Computed values

When an iridium interstitial (Ir$_{\mathrm{i}}$) in N$_5$Ta$_4$ (I4/m) is calculated with DFT (r2SCAN), the QTAIM atomic charge q(Ir) is -0.10 e, the Ir site moment, m(Ir) is 0 Bohr magnetons, the relaxation volume is 10.0 Å³ and the nearest Ir–N separation is 1.97 Å.

We ran optB88-vdW//rev-vdW-DF2 on the reaction Ru(C2H5)Cp(CO)2* → Ru(C2H5)(CO)2* + (Cp)* on Ru(10-15) precovered with 8.9 CO per nm² (periodic surface cell of 1.69 square nanometres) (remark: the same calculation in rev-vdW-DF2 missed its lab check on clean surfaces' barriers; the barrier may be far too high, as the path may not begin at the reactant's lowest pose; any barrier to entering the layer is left out; DFT didn't follow the whole path) and found that its apparent activation barrier, referenced to the gas-phase reactant is -0.69 eV.

We ran HSE06 (partly with r2SCAN force constants) + T-matrix and Boltzmann transport on an arsenic substitutional on magnesium (As$_{\mathrm{Mg}}$) in rock-salt MgO (charge state q = 0, spin S = 1/2, defect density 1×10²⁰ cm⁻³) (remark: the same calculation in r2SCAN missed its lab check; leaves out scattering by the defect's spin or reorientation) and found that its mean inverse phonon lifetime at 2 THz from the defect mass difference alone is 0.51 ns⁻¹, its mean inverse phonon lifetime at 3 THz from the defect mass difference alone is 4.1 ns⁻¹, its mean inverse phonon lifetime at 4 THz from the defect mass difference alone is 29 ns⁻¹, its mean inverse phonon lifetime at 6 THz from the defect mass difference alone is 160 ns⁻¹, its mean inverse phonon lifetime at 8 THz from the defect mass difference alone is 34 ns⁻¹ and its mean inverse phonon lifetime at 12 THz from the defect mass difference alone is 20 ns⁻¹.

We ran HSE06-D3(BJ)//r2SCAN+rVV10 on the etch step (*O)SiCl3 + HF(g) → *OH + SiCl3F(g) (HF breaking the last Si-O back bond; once the site has reacted with 2 HCl) on low-cristobalite SiO$_2$(101) carrying 4.9 single silanol (≡Si–OH) sites per nm² (lateral cell size: 1.63 nm²) (remark: r2SCAN+rVV10 missed its lab check on barriers) and found that its ΔE‡ relative to the adsorbed reactants is 1.71 eV, its transition state energy E$_{TS}$ referenced to the free reactants is 1.11 eV and its reverse barrier from the adsorbed products is 1.33 eV.